- Pd5NiCo6Fe4 in P-1: HSE06 hybrid DFT (remark: doubtful: it includes the strain energy of another functional's geometry) ΔH_mix relative to Fe2Co3Ni3 (C2/m) and Fe2Co3Pd3 (C2/m) 16.70 meV per atom